Computed values

A germanium-for-gallium substitution complexed with a carbon-for-oxygen substitution (GeGa–CO) in monoclinic Ga2O3 (net charge +1, O and Ga sites with O–Ga bond lengths of 1.84–1.94 Å (×3) and 1.84–1.87 Å (×4) respectively) was studied in r2SCAN (remark: such values missed their lab check), where its initial-state O 1s binding-energy shift from the perfect crystal (one atom 2.1 Å from the defect's centre) equals 2.60 eV, its initial-state O 1s binding-energy shift from the perfect crystal (one atom 2.2 Å from the defect's centre) equals 0.69 eV, its initial-state O 1s binding-energy shift from the perfect crystal (one atom 2.3 Å from the defect's centre) equals 0.80 eV, its initial-state O 1s binding-energy shift from the perfect crystal (one atom 2.4 Å from the defect's centre) equals 0.96 eV, its initial-state O 1s binding-energy shift from the perfect crystal (one atom 2.9 Å from the defect's centre) equals 0.11 eV and its initial-state O 1s binding-energy shift from the perfect crystal (one atom 3.0 Å from the defect's centre) equals 0.29 eV.